Calculated properties

crystal, symmetry, system, theory, ΔE relative to the C2/m ordered structure (57% unlike pairs) [meV atom⁻¹]
Al3GaN6Sc2, C2/m, "C2/m ordered phase, 43% dissimilar pairs", PET-OMAD-S (machine-learned potential), -20.93